Calculated properties

1. Pd3Te2 in Cmcm, Pt substituting for Pd (9-fold site), 8.33% Pt: r2SCAN+SOC density of states within about 0.4 eV of the Fermi energy 0.528 states/eV per atom
2. Ga5As4Sb in I-4: sX-LDA calculated bandgap 0.90 eV